Computed values

- CoAl3O6 in R3: r²SCAN+U formation energy per atom -2.83 eV atom⁻¹
- Cs2Hf2O5 in C2/m: r²SCAN0 net spin moment 0.00 μ_B/atom
- half-Heusler AlLiSi, (110)-oriented surface: r2SCAN meta-GGA electron work function 3.89 eV
- MgGa2GeN4 in I-42m: r2SCAN meta-GGA largest principal value of the r2SCAN BTE lattice thermal conductivity tensor at 300 K 89.60 W/m-K
- AuInZr in F-43m: Boltzmann equation in r²SCAN off-diagonal share of the lattice thermal conductivity at 300 K from r2SCAN Boltzmann transport 0.00 %, max-to-min anisotropy ratio of the phonon thermal conductivity at 300 K from r²SCAN BTE calculations 1.00, r2SCAN BTE phonon thermal conductivity κph in the direction of poorest heat conduction at 300 K 12.75 W/m-K, mean relative phonon linewidth at 300 K (r2SCAN) 0.5 %, orientation-averaged phonon thermal conductivity at 300 K from r²SCAN Boltzmann transport calculations 12.75 W/m-K
- BaCu2GeS4 in P3121: r2SCAN meta-GGA largest principal value of the r2SCAN BTE lattice thermal conductivity tensor at 300 K 1.86 W/m-K
- CuZn2GaTe4 in I-42m: derived from AMSET without the carriers' screening of phonons (r²SCAN's bands fitted to HSE06's, with spin-orbit coupling), and from the phonons' Boltzmann equation (r²SCAN) figure of merit zT at 600 K and optimal hole doping, with κl scaled from its 300 K value 0.186
- foordite tin niobate: r2SCAN meta-GGA shear modulus 59 GPa, Young's modulus 150 GPa
- Mg2N3Nb in C2/c: HSE06 hybrid DFT lattice thermal conductivity along the most conductive direction at 300 K from the Boltzmann transport equation with HSE06 31.90 W/m-K, HSE06 lattice thermal conductivity for 50 nm grains normalized to the bulk value at 300 K 39.6 %
- BaIn2Sb4 in Pnma, temperature: 600, bands: hse06, doping: 19: Boltzmann transport with scattering in proportion to the density of states (r²SCAN's bands fitted to HSE06's, with spin-orbit coupling) Seebeck coefficient α at 600 K for 10¹⁹ cm⁻³ electron doping with relaxation time τ ∝ 1/DOS -248 uV/K, S (p = 10¹⁹ cm⁻³, T = 600 K, 1/τ ∝ DOS) 171 uV/K
- C4HfNb3 in C2/m: r2SCAN meta-GGA net spin moment 0.00 μ_B/atom
- CdPtSr in Pnma: the bands' velocities (r²SCAN, with PBEsol's spin-orbit correction) r²SCAN intraband plasma frequency with spin-orbit coupling correction, if any 3.71 eV